Computed values

The (100) surface of YRhAu2 [I-4m2] (8.3 Å film) was studied in GGA-PBEsol, where its γ$_{surf}$ equals 1.5 J m-2.
V$_{Pt}^{0}$ (next to 10 Pt) in Pt$_8$Ag [No. 139] (27 atoms per supercell) was studied in GGA-PBEsol, where its DOS near E$_F$ (about ±0.4 eV) equals 1.215 states/eV per atom.
The (001) surface plane of Si$_3$C [No. 63] (10.0 Å thick film) was studied in MS-PBEl, where its WF equals 4.6 eV.
Within PBE0, trigonal GeSb$_4$Te$_7$ is found to have a theoretical largest energy gap near the Fermi level of 0.936 eV and a theoretical HOMO-LUMO gap of 0.936 eV. Experiment gives GeSb4Te7 (amorphous) an optical gap of 0.5 eV (film, optical transmission).
Within r2SCAN+D3(BJ), Re$_{Ta}$ (site 2 of 2) in 4Hb-TaSe$_2$ [No. 194] (sublattice concentration 1/12) is found to have a lattice constant a of 3.446 Å, a c-axis lattice parameter of 25.25 Å, a ⟨d$_{NN}$⟩ (dopant site, 6-fold coordination) of 2.538 Å and a volume change per atom of -0.880 %.
Within PBEsol+D3, the (001) surface plane of NaCl-type NdP (8.7 Å thick film) (remark: doubtful: it includes the strain energy of another functional's geometry) is found to have a γ$_{surf}$ of 1.0 J m-2.
Within r²SCAN, Sc substituting for Zn in ZnWO4 [P2/c] (25% Sc) is found to have a lattice constant a of 4.712 Å, a unit-cell parameter b of 5.697 Å, a c-axis lattice parameter of 4.971 Å, a ⟨d$_{NN}$⟩ (dopant site, 6-fold coordination) of 2.108 Å and a volume change per atom of 1.483 %.
LaPt$_2$Ge [No. 63] was studied in PET-OMat-S (machine-learned potential), where its incompressibility equals 112 GPa.
Within LDA, Se$_{S}$ (4-fold site) in MgTi$_4$S$_8$ [No. 166] (x_Se = 12.5%) is found to have a DOS near E$_F$ (about ±0.4 eV) of 0.442 states/eV per atom.
ordered Mg$_{0.8}$Zn$_{0.2}$Ag [No. 123] was studied in GGA-PBEsol, where its frequency of the lowest Γ-point optical mode (negative values denote imaginary frequencies) equals 55.15 cm^-1.
Cd$_{In}$ (site 1 of 2) in In$_4$GaAl$_3$Sb$_8$ [No. 160] (sublattice concentration 1/8) was studied in r²SCAN, where its substitution energy E$_{sub}$ equals 0.6 eV.
Within r²SCAN, Ga$_4$N$_3$As [No. 6] is found to have a lattice constant a of 5.534 Å, a unit-cell parameter b of 3.374 Å and a c-axis lattice parameter of 5.905 Å.
Within r²SCAN, the (110) surface plane of BaCa$_2$Mg [No. 123] (8.3 Å thick film) is found to have a γ$_{surf}$ of 0.4 J m-2.
Within vdW-DF2, Zr substituting for Ba (6-fold site) in Ba3V2O8 [R-3m] (8.33% Zr) (remark: doubtful: the cell's symmetry or starting geometry may have kept it from a lower structure) is found to have a largest local spin magnetic moment μ$_{spin}$ of 0.312 μ_B.
Within r²SCAN, Au$_5$Ag$_2$In$_3$ [No. 15] is found to have a mean atomic volume of 20 Å^3/atom.
Within HSE, Pd$_{Y}^{0}$ in Mg$_3$Y$_3$PdCuAl [No. 143] (27-atom simulation cell, with respect to the elemental phases) (remark: doubtful: it includes the strain energy of another functional's geometry) is found to have a formation energy E$_f$ of 0.5 eV.